Simulation summary

tetragonal GaSiO3 (I41/a), carriers: electrons by HSE06 with spin-orbit coupling where it matters, at 300 K → electron density-of-states effective mass (HSE06) 1.93 m₀
tetragonal Cd2TeSe (P-4m2) by HSE06 with spin-orbit coupling where it matters, at 300 K → electron density-of-states effective mass (HSE06) 0.10 m₀